- Ge (Fd-3m) with Te on 3.12% of the Ge sites (1.4×10²¹ cm⁻³), periodic array of neutral dopants, at the undoped r2SCAN lattice, no spin-orbit coupling, conduction band edge taken at L: TASK on r2SCAN geometries (remark: not checked against measurements) number of free electrons per dopant 2
- Si3Ge (space group P-4m2) in which Bi replaces 0.694% of the Si atoms (2.5×10²⁰ cm⁻³), ordered alloy, periodic array of neutral dopants, site beside 2 Si and 2 Ge, at the undoped r2SCAN lattice, site symmetry mm2, no spin-orbit coupling: LAK on r2SCAN geometries (remark: not checked against measurements; another form is close in energy, and other methods may prefer it) number of free electrons per dopant 1
- crystalline silicon (Fd-3m) with 2.3×10²⁰ cm⁻³ of bismuth impurities occupying 0.463% of the lattice sites, neutral dopants on a regular lattice, r2SCAN cell of the dopant-free crystal, SOC off: LAK on r2SCAN geometries (remark: not checked against measurements) number of free electrons per dopant 1
- ZnO (P63mc) with Zr on 6.25% of the Zn sites (2.6×10²¹ cm⁻³), periodic array of neutral dopants, at the undoped r2SCAN lattice, no spin-orbit coupling: TASK on r2SCAN geometries (remark: not checked against measurements) number of free electrons per dopant 2
- Si3Ge (P-4m2) with As on 12.5% of the Ge sites (1.5×10²¹ cm⁻³), ordered alloy, periodic array of neutral dopants, at the undoped r2SCAN lattice, no spin-orbit coupling: HSE06 on r2SCAN geometries (remark: not checked against measurements) number of free electrons per dopant 1, theoretical band gap of the undoped host 0.905 eV
- ZnO:I (P63mc, [I] = 2.6×10²¹ cm⁻³, 6.25% of O sites), neutral dopants on a regular lattice, r2SCAN cell of the dopant-free crystal, SOC off: HSE06 on r2SCAN geometries (remark: not checked against measurements) number of free electrons per dopant 1, theoretical band gap of the undoped host 2.514 eV
- In-site-doped InGaZnO4 (R3m, Ti/(Ti + In) = 6.25 at.%, N_Ti = 7.7×10²⁰ cm⁻³), crystalline, Ga and Zn in distinct layers, ordered neutral dopants, lattice constants fixed at pristine r2SCAN values, SOC neglected: TASK on r2SCAN geometries (remark: not checked against measurements; one dopant per cell can't show mixed charge states; dopant states pin the Fermi level, so the carrier count is an estimate) number of free electrons per dopant 0.71
- cubic SiC (3C, F-43m) with 6.25% of the carbon atoms replaced by tellurium (3.0×10²¹ cm⁻³), neutral dopants on a regular lattice, r2SCAN cell of the dopant-free crystal, SOC off: TASK on r2SCAN geometries (remark: not checked against measurements) number of free electrons per dopant 2
- SnO2:H (P42/mnm, 1.56% of O sites, [H] = 8.6×10²⁰ cm⁻³), neutral dopants on a regular lattice, r2SCAN cell of the dopant-free crystal, SOC off: r2SCAN (remark: not checked against measurements) number of free electrons per dopant 1
- F-43m phase of SiGe with Sb-for-Ge substitution at 6.25% of the Ge positions (doping level 1.5×10²¹ cm⁻³), ordered alloy supercell, periodic charge-neutral doping, pristine r2SCAN lattice constants, SOC not included: TASK on r2SCAN geometries (remark: not checked against measurements) number of free electrons per dopant 1
- cubic SiC (3C, F-43m) with 3.7% of the carbon atoms replaced by bismuth (1.8×10²¹ cm⁻³), neutral dopants on a regular lattice, r2SCAN cell of the dopant-free crystal, SOC off: HSE06 on r2SCAN geometries (remark: not checked against measurements) number of free electrons per dopant 1, theoretical band gap of the undoped host 2.224 eV
- GaN (P63mc) with Si on 6.25% of the Ga sites (2.7×10²¹ cm⁻³), periodic array of neutral dopants, at the undoped r2SCAN lattice, no spin-orbit coupling: LAK on r2SCAN geometries (remark: not checked against measurements) number of free electrons per dopant 1
- InP (F-43m) with Se on 3.12% of the P sites (6.1×10²⁰ cm⁻³), periodic array of neutral dopants, at the undoped r2SCAN+rVV10 lattice, no spin-orbit coupling: r2SCAN (remark: not checked against measurements) number of free electrons per dopant 1
- SnO2 (P42/mnm) with Nb on 2.08% of the Sn sites (5.7×10²⁰ cm⁻³), periodic array of neutral dopants, at the undoped r2SCAN lattice, no spin-orbit coupling: TASK on r2SCAN geometries (remark: not checked against measurements; one dopant per cell can't show mixed charge states; dopant states pin the Fermi level, so the carrier count is an estimate) number of free electrons per dopant 0.70
- Ge (Fd-3m) with As on 3.12% of the Ge sites (1.4×10²¹ cm⁻³), periodic array of neutral dopants, at the undoped r2SCAN lattice, no spin-orbit coupling, conduction band edge taken at L: HSE06 on r2SCAN geometries (remark: not checked against measurements) number of free electrons per dopant 1
- P-4m2 Si3Ge with 2.08% of the Ge atoms replaced by P (2.5×10²⁰ cm⁻³), ordered alloy supercell, periodic charge-neutral doping, pristine r2SCAN lattice constants, SOC not included: TASK on r2SCAN geometries (remark: not checked against measurements) number of free electrons per dopant 1
- SnO2:Sb (P42/mnm, 3.12% of Sn sites, [Sb] = 8.6×10²⁰ cm⁻³), neutral dopants on a regular lattice, r2SCAN cell of the dopant-free crystal, SOC off: HSE06 on r2SCAN geometries (remark: not checked against measurements) number of free electrons per dopant 1, theoretical band gap of the undoped host 2.827 eV
- InAs:Ge (F-43m, N_Ge = 5.6×10²⁰ cm⁻³, 3.12% of In sites), neutral dopants in a periodic supercell, lattice constants fixed at the undoped r2SCAN+rVV10 values, without SOC: TASK on r2SCAN geometries (remark: not checked against measurements) number of free electrons per dopant 1
- 3C-SiC (F-43m) with Te on 1.56% of the C sites (7.6×10²⁰ cm⁻³), periodic array of neutral dopants, at the undoped r2SCAN lattice, no spin-orbit coupling: LAK on r2SCAN geometries (remark: not checked against measurements) number of free electrons per dopant 2
- crystalline germanium (Fd-3m) with 3.4×10²⁰ cm⁻³ of antimony impurities occupying 0.781% of the lattice sites, neutral dopants in a periodic supercell, undoped r2SCAN lattice parameters, without SOC, CBM taken at L: HSE06 on r2SCAN geometries (remark: not checked against measurements) number of free electrons per dopant 1
- GaAs:Se (F-43m, N_Se = 8.1×10²⁰ cm⁻³, 3.7% of As sites), neutral dopants on a regular lattice, r2SCAN cell of the dopant-free crystal, SOC off: r2SCAN (remark: not checked against measurements) number of free electrons per dopant 1
- Ge (Fd-3m) with Sb on 0.463% of the Ge sites (2.0×10²⁰ cm⁻³), periodic array of neutral dopants, at the undoped r2SCAN lattice, no spin-orbit coupling, conduction band edge taken at L: r2SCAN (remark: not checked against measurements) number of free electrons per dopant 1
- heavily tin-doped β-Ga2O3 (C2/m) with dopants occupying 8.33% of the gallium sites (3.2×10²¹ atoms/cm³), neutral dopant in a periodic supercell, site coordinated by 6 O, undoped r2SCAN lattice parameters, Cs site symmetry, without SOC: TASK on r2SCAN geometries (remark: not checked against measurements) number of free electrons per dopant 1
- R3m InGaZnO4 with 6.25% of the O atoms replaced by H (3.1×10²¹ cm⁻³), crystal with Ga and Zn in separate layers, periodic array of neutral dopants, site beside 1 Ga and 3 Zn, at the undoped r2SCAN lattice, no spin-orbit coupling: LAK on r2SCAN geometries (remark: not checked against measurements) number of free electrons per dopant 1